amorphous In-Ga-O with In:Ga = 3:1, O atom (bonded to 3 In and 1 Ga; 3.68 Å from the defect) at interstitial H (charge +1; as a hydroxyl; nearest metals In at 2.5 Å, In at 2.7 Å, In at 2.9 Å, In at 3.2 Å and In at 3.3 Å) by LAK on r2SCAN geometries (remark: such values missed their lab check; a learned potential made the glass) -> ¹⁷O NMR quadrupolar coupling parameter C_Q -1.75 MHz
free-standing La2O3 (0001) thin film of 6 cation layers (hexagonal, P-3m1), indices based on a 3.9 × 3.9 × 6.1 Å unit cell, 2×2 in-plane supercell, no adsorbates by LDA on r2SCAN+rVV10 geometries (remark: not checked against measurements) -> E_surf (mean of both faces) 0.97 J/m², energy referenced to the hexagonal bulk (P-3m1) 268.6 meV per cation, absolute value of the vacuum-level discontinuity across the film 0.00 eV
amorphous In-Ga-Zn oxide (In:Ga:Zn = 2:1:3), O atom (bonded to 2 In and 1 Ga; to 3 In and 1 Ga without the defect; 3.93 Å from the defect) at interstitial H (charge -1; as a hydroxyl; nearest metals Zn at 2.5 Å, In at 2.7 Å, Zn at 2.7 Å, Zn at 2.8 Å and In at 3.1 Å) by r2SCAN meta-GGA (remark: not checked against measurements; a learned potential made the glass; metals trap two of the electrons, and in HSE06 such forms are almost never as stable as charge +1; includes a lasting rearrangement of the glass; without the cell's charged background, about 0.2 eV higher per unit of positive charge; with the core hole its sign may differ) -> O 1s binding energy shift without final-state effects, relative to the O average in the defect-free film -0.09 eV, defect-induced initial-state shift in the O 1s binding energy of the same atom -0.39 eV
bare (100)-oriented TiN surface, one impact of a neutral 25 eV Cl atom, incident along the normal, aimed at a point 0.1 Å from the highest Ti atom, on a line that passes 0.10 Å from Ti 0.2 Å below the top and 0.10 Å from N 2.2 Å below the top, slab at 0 K by r2SCAN molecular dynamics (remark: one trajectory, not a mean) -> Cl projectile depth at deepest penetration (from the topmost host atom, positive downward) -1.13 angstrom, projectile–N d_min over the whole run 2.41 angstrom, projectile–Ti d_min over the whole run 1.40 angstrom, largest kinetic energy acquired by a recoiling Ti atom of the target 17.34 eV, largest kinetic energy acquired by a recoiling N atom of the target 4.08 eV
gas-phase reaction HfF4 + PH3 → Hf(PH2)F3 + HF by transition-state theory with Eckart tunneling on ωB97M-V//ωB97X-D3(BJ) (remark: this method missed its lab check on rates) -> log10 of the ratio of reaction rate to collision rate at 100 °C in the high-pressure limit -23.4, log10 of the ratio of reaction rate to collision rate at 200 °C in the high-pressure limit -19.2, log10 of the ratio of reaction rate to collision rate at 300 °C in the high-pressure limit -16.5, log10 of the ratio of reaction rate to collision rate at 400 °C in the high-pressure limit -14.5
the reaction SiH4* + Cl* → SiH3* + HCl* on Si-terminated TaSi2(10-12) precovered with 9.2 Cl per nm², 1.53 nm² cell by rev-vdW-DF2 (remark: not checked against measurements; the surface itself rearranges; an adsorbed state may be short-lived; the layer rearranges into a higher form than its reference, and a lower one may exist; the layer has a lower arrangement that the search missed; may include a further rebuilding of the surface; the layer is metastable) -> reaction energy with each species adsorbed separately 0.78 eV
rutile GeO2 [P4_2/mnm], Ge-site Sb next to a vacancy on the Ge sublattice (Sb(Ge)–V(Ge)), charge -3, atom: O with 2 Ge at 1.75 to 1.76 Å, 2.0 Å from the defect by r2SCAN meta-GGA -> ground-state q_Bader(O) -1.27 e, change in O Bader charge relative to the perfect crystal 0.02 e
CH3CH(CH3)OH adsorbed on the (0001) surface of Ru precovered with 3.1 Me-amd per nm², 1.59 nm² cell, Me-amd: N,N'-dimethylacetamidinate by r2SCAN+rVV10//rev-vdW-DF2 (remark: the same calculation in rev-vdW-DF2 missed its lab check on clean surfaces; the clean surface's cell may differ in width; it binds differently on the clean surface) -> coverage-induced change in adsorption energy from the clean surface (positive if weaker) 0.64 eV
ordered Sc0.125Al0.875N [Cm], Sc-site vanadium, chemically ordered alloy by HSE06 hybrid DFT (remark: less sure for a partly filled d or f shell; the host's gap may be too narrow; this method missed its lab check) -> charge-state transition level (2+/+) referenced to the VBM 1.62 eV, charge-state transition level (2+/+) under the CBM 3.72 eV, charge-state transition level (+/0) referenced to the VBM 2.59 eV, charge-state transition level (+/0) under the CBM 2.76 eV, charge-state transition level (0/-) referenced to the VBM 4.92 eV, charge-state transition level (0/-) under the CBM 0.42 eV
clean InAs(001)-β2(2×4), reaction Si2H6(g) → SiH3* + SiH3* (dissociative adsorption) at the two atoms of one dimer (bare As and bare As), upper dimer, 2.96 nm² supercell by transition-state theory on HSE06-D3(BJ)//r2SCAN+rVV10 (remark: r2SCAN+rVV10 missed its lab check on barriers) -> base-10 logarithm of the per-site rate (s⁻¹, per free site) of barrier crossing from the gas at 1 Torr and 400 °C -7.1, base-10 logarithm of the per-site rate (s⁻¹, per free site) of barrier crossing from the gas at 1 Torr and 550 °C -5.3, base-10 logarithm of the per-site rate (s⁻¹, per free site) of barrier crossing from the gas at 1 Torr and 700 °C -4.0, log10 k (s⁻¹) for barrier crossing from the adsorbed state, 400 °C -0.9, log10 k (s⁻¹) for barrier crossing from the adsorbed state, 550 °C 1.5, log10 k (s⁻¹) for barrier crossing from the adsorbed state, 700 °C 3.1
interstitial O near the interface of amorphous ZrO2 on amorphous Al2O3, 4.4 Å into the amorphous ZrO2 from interface 2, bonded to 2 O + 1 Zr at charge +2, bonded to 3 Zr at charge -2 by HSE06 hybrid DFT (remark: one site in one model) -> net spin moment of the cell at charge -1 1 μ_B, d(O–Zr), shortest bond of the O atom, q = -1 2.132 angstrom, IAO-based partial atomic charge on O at total charge -1 -0.54 e, largest Hirshfeld atomic magnetic moment, on O, in charge state -1 0.66 μ_B
bare cubic TaN(100), distorted, F atom (bonded to C; one of 2 alike) of intact adsorbed CHF3, coverage 0.65 per nm² by r2SCAN ΔSCF on r2SCAN+rVV10 geometries (remark: not checked against measurements; the thin slab distorts; the surface is metastable, as it has a lower form; the slab is probably too thin, so it may be 0.4 eV off) -> F 1s BE shift, initial-state part (adsorbate-free surface WF added, reference: F bonded to C in gas-phase CHF3) 0.70 eV